DFT results

Formula, Space group, Theory, Result
Cu₂ZnInSe₄, "I4̄2m, #121", r2SCAN, "electrons per atom (filled shells, Cu 3d) 9.7; band centre from the Fermi level (filled shells, Cu 3d) -1.94 eV; electrons per atom (filled shells, Zn 3d) 10; band centre from the Fermi level (filled shells, Zn 3d) -6.85 eV; electrons per atom (filled shells, In 5s) 1.0; band centre from the Fermi level (filled shells, In 5s) -6.36 eV"
Ca2Rh2Sn, P4/mbm, r2SCAN, "electrons per atom (filled shells, Rh 4d) 8.7; band centre from the Fermi level (filled shells, Rh 4d) -2.44 eV; electrons per atom (filled shells, Sn 5s) 1.5; band centre from the Fermi level (filled shells, Sn 5s) -8.20 eV; electrons per atom (filled shells, Sn 5p) 3.2; band centre from the Fermi level (filled shells, Sn 5p) -3.12 eV"
Ba₂AuS, "Pmmn, #59", r²SCAN+rVV10, "electrons per atom (filled shells, Ba 5p) 6.0; band centre from the Fermi level (filled shells, Ba 5p) -14.24 eV; electrons per atom (filled shells, Au 5d) 9.9; band centre from the Fermi level (filled shells, Au 5d) -4.83 eV; electrons per atom (filled shells, S 3p) 5.5; band centre from the Fermi level (filled shells, S 3p) -3.41 eV"
BiSb₃Te₆, "R3m, #160", r²SCAN+rVV10, "electrons per atom (filled shells, Te 5s) 1.9; band centre from the valence band top (filled shells, Te 5s) -11.25 eV; electrons per atom (filled shells, Te 5p) 4.3; band centre from the valence band top (filled shells, Te 5p) -2.74 eV"
NiGe, "P4/nmm, #129", r2SCAN, "electrons per atom (filled shells, Ni 3d) 8.9; band centre from the Fermi level (filled shells, Ni 3d) -2.54 eV; electrons per atom (filled shells, Ge 4s) 1.5; band centre from the Fermi level (filled shells, Ge 4s) -9.34 eV; electrons per atom (filled shells, Ge 4p) 2.9; band centre from the Fermi level (filled shells, Ge 4p) -4.69 eV"
Ti2CuGe2, C2/m, r2SCAN, "electrons per atom (filled shells, Ge 4p) 3.2; band centre from the Fermi level (filled shells, Ge 4p) -3.71 eV"
Nb2V3B6, Cmmm, r2SCAN, "electrons per atom (filled shells, Nb 4d) 4.2; band centre from the Fermi level (filled shells, Nb 4d) -3.45 eV; electrons per atom (filled shells, V 3d) 3.9; band centre from the Fermi level (filled shells, V 3d) -2.60 eV; electrons per atom (filled shells, B 2p) 2.5; band centre from the Fermi level (filled shells, B 2p) -5.05 eV"
Ca₃Cu₆Zn₂, "Im3̄m, #229", r2SCAN, "electrons per atom (filled shells, Cu 3d) 9.8; band centre from the Fermi level (filled shells, Cu 3d) -3.16 eV; electrons per atom (filled shells, Zn 3d) 10; band centre from the Fermi level (filled shells, Zn 3d) -7.51 eV"
HfTi₂AgN, "P4/mmm, #123", r2SCAN, "electrons per atom (filled shells, Hf 5d) 3.0; band centre from the Fermi level (filled shells, Hf 5d) -2.41 eV; electrons per atom (filled shells, Ti 3d) 2.8; band centre from the Fermi level (filled shells, Ti 3d) -1.76 eV; electrons per atom (filled shells, Ag 4d) 9.6; band centre from the Fermi level (filled shells, Ag 4d) -5.24 eV"
Y₂(CN₂)NCl, "Cmmm, #65", r2SCAN, "electrons per atom (filled shells, Cl 3p) 5.5; band centre from the valence band top (filled shells, Cl 3p) -4.08 eV"
TaCo₃Zn₂, "Cmmm, #65", r2SCAN, "electrons per atom (filled shells, Ta 5d) 4.3; band centre from the Fermi level (filled shells, Ta 5d) -3.10 eV; electrons per atom (filled shells, Co 3d) 8.0; band centre from the Fermi level (filled shells, Co 3d) -2.17 eV; electrons per atom (filled shells, Zn 3d) 9.9; band centre from the Fermi level (filled shells, Zn 3d) -7.35 eV"
ThBeSn, P63/mmc, r2SCAN, "electrons per atom (filled shells, Th 6d) 2.8; band centre from the Fermi level (filled shells, Th 6d) -2.31 eV; electrons per atom (filled shells, Th 5f) 0.4; band centre from the Fermi level (filled shells, Th 5f) -1.91 eV; electrons per atom (filled shells, Sn 5s) 1.0; band centre from the Fermi level (filled shells, Sn 5s) -8.51 eV"